First-principles data

CoPt2 (P-62m) | hybrid DFT (HSE06) (remark: doubtful: the run may have ended in a false, metastable or unconverged electronic or spin state) | net magnetic moment μ: 1.00 μB/atom
Ba₄HfSnRu₂O₁₂ (R3̄m) | DFT (PBEsol) | ΔE_f: -2.37 eV per atom
NiAl (P-3m1), Ga substituting for Al (next to 9 Al and 3 Ni), 1 in 27 | DFT (r2SCAN) (remark: doubtful) | energy of substitution: -0.58 eV
ZrNbAl₄ (F4̄3m), Ti atom occupying a Zr lattice site, 1 out of 4 | r2SCAN+SOC | DOS near E_F (about ±0.4 eV): 0.415 states/eV per atom
MgCd4O5, (001) film, about 9 Å thick | hybrid DFT (HSE06) | calculated E_g (direct): 1.931 eV
Cr₄N (Fdd2) | DFT (LDA) | calculated band-gap energy: 0.00 eV
ZrVSi2O7 (C2), neutral H interstitial, 33-atom cell | DFT (PBEsol) | calculated largest spacing between adjacent energy levels near the Fermi level: 1.752 eV | calculated energy gap between occupied and unoccupied states: 0.000 eV
MoP2 (Cmc21), Zr substituting for Mo, 1 in 12 | DFT (r2SCAN) | DOS near E_F (about ±0.4 eV): 0.203 states/eV per atom
InAl₃N₂P₂ (112̄0) (P3m1), 3.5 Å thick film | HSEsol | calculated E_g (direct): 2.590 eV
SnGe4CSi2 (P1) | hybrid DFT (HSE06) | calculated band-gap energy: 0.47 eV
YAlO₂S (P4mm), neutral O vacancy, 40-atom supercell, referenced to the pure elements | r2SCAN+D3(BJ)-ATM | defect formation energy: 6.65 eV
alpha-OsP₄, neutral interstitial Li, supercell of 30 atoms, under phosphorus-rich conditions | r2SCAN+rVV10 | defect formation energy: 1.28 eV